We ran BLYP on a (100)-oriented CuInS2 surface (#62) (12.8 Å film) and found that its E_vac − E_CBM is 4.50 eV. As measured, CuInS2 (chalcopyrite, I-42d) has an electron affinity of 4.04 eV.
We ran PBEsol on a (010)-oriented Na3Sr2CaSb2Bi surface (#38) (20.9 Å film) and found that its E_vac − E_CBM is 2.31 eV.
When Co3PdNi (#63) is calculated with PBEsol (remark: without LO-TO splitting), the highest optical phonon frequency at Γ is 286 cm-1.
When CaAu2Al (Pnma) is calculated with PET-OMat-S (machine-learned potential), the volume per atom is 20.8 A^3/atom.
We ran v2-sregTM on Fe substituting for Pd in PdSiS3 (C2/m) (1 in 6) and found that its total magnetization of the cell is 2.004 Bohr magnetons and its largest single-site spin moment (m_max) is 1.939 Bohr magnetons.
When hafnium at the cobalt position in C15 NbCo2 (1 in 16) is calculated with vdW-DF-C09, the density of states N(E) averaged over approximately EF ± 0.4 eV is 1.477 states/eV per atom.
We ran SevenNet-l3i5 (machine-learned potential) on neutral chlorine on the thallium site in Tl2PdClBr3 (#38) (28-atom cell, from the pure elements) and found that its energy of formation is 2.28 eV.
When a neutral selenium vacancy defect in Ag3VSe4 (#215) (32-atom cell, from the pure elements) is calculated with r²SCAN, the energy of formation is 1.76 eV.
We ran PBEsol on the (110) surface of Sc5Ag4In (P4/mmm) (4.8 Å film) and found that its surface energy σ is 1.26 J/m².
When Li6Ac2AsP3 (#8) is calculated with PBEsol (remark: doubtful), the electron effective mass is 0.26 m0.
We ran PBEsol on a (110)-oriented BaZrWN4 surface (#11) (8.0 Å film) (remark: doubtful: the cells may differ in a second way, such as a distortion that only some of them made, so their differences needn't come from the stated change) and found that its calculated VBM–CBM gap is 1.73 eV.
When HfTaNiSi2 (#12) is calculated with r2SCAN+rVV10, the density of states N(E) averaged over approximately EF ± 0.2 eV is 0.447 states/eV per atom.
We ran HSE06 on antimony at the silicon position in ThSi2-type YSi2 (1 in 36) and found that its density of states N(E) averaged over approximately EF ± 0.4 eV is 0.326 states/eV per atom.
We ran r²SCAN on a neutral Sn vacancy (site 3 of 3) in Sn3Ge7 (Imm2) (30-atom cell) and found that its mean outward displacement of first-shell atoms from the defect site is -0.368 Å and its maximum change in position of a host atom is 0.400 Å.
We ran r2SCAN+rVV10 on a neutral aluminum vacancy defect (site 4 of 4) in Ga4Al4As7Sb (#8) (32-atom cell) and found that its calculated widest gap in the density of states around EF is 0.654 eV and its calculated E_LUMO − E_HOMO is 0.000 eV.
We ran r2SCAN+SOC on the (100) surface of β-MoB (Cmcm) (7.8 Å film) (remark: doubtful: it includes the strain energy of another functional's geometry) and found that its surface energy σ is 3.89 J/m².